DFT results

1. copper nickel oxide Cu2NiO3 (space group Pmmn): Boltzmann equation in r2SCAN+U (remark: without scattering by spins) ratio of the largest to the smallest principal lattice thermal conductivity at 300 K in r2SCAN with a Hubbard U correction 1.63, r2SCAN+U phonon thermal conductivity at 300 K in the direction of poorest heat conduction 15.59 W/m·K, directionally averaged κ_L at 300 K (BTE, r2SCAN+U) 20.36 W/m·K
2. lithium manganese vanadium oxide LiMnVO4 (space group Cmcm): Boltzmann equation in r2SCAN+U (remark: without scattering by spins) ratio of the largest to the smallest principal lattice thermal conductivity at 300 K in r2SCAN with a Hubbard U correction 1.24, r2SCAN+U phonon thermal conductivity at 300 K in the direction of poorest heat conduction 5.55 W/m·K, directionally averaged κ_L at 300 K (BTE, r2SCAN+U) 6.16 W/m·K